First-principles data

DFT-r2SCAN predicts that tetragonal Pb8Te (I4/mmm, no. 139) has an unscreened plasma frequency of 6.13 eV, a root-mean-square Fermi velocity of 9.59 ×10⁵ m/s, a ρλ of 13.5 ×10⁻¹⁶ Ω m², a lowest plasma frequency ωp of 6.07 eV, a maximum Drude plasma frequency of 6.25 eV and a resistivity scaling figure of merit ρλ for the best axis of 12.6 ×10⁻¹⁶ Ω m². DFT-r2SCAN predicts that cubic Li3Tl (Fm-3m, no. 225) has an unscreened plasma frequency of 6.76 eV, a root-mean-square Fermi velocity of 9.42 ×10⁵ m/s and a ρλ of 10.3 ×10⁻¹⁶ Ω m². DFT-r2SCAN predicts that monoclinic WMo (P21/m, no. 11) has an unscreened plasma frequency of 7.73 eV, a root-mean-square Fermi velocity of 8.87 ×10⁵ m/s, a ρλ of 7.67 ×10⁻¹⁶ Ω m², a lowest plasma frequency ωp of 7.61 eV, a maximum Drude plasma frequency of 7.88 eV and a resistivity scaling figure of merit ρλ for the best axis of 7.39 ×10⁻¹⁶ Ω m². r2SCAN+U gives monoclinic BaIn2UBr8 (P2/m, no. 10) a volume of 41.0 A^3/atom.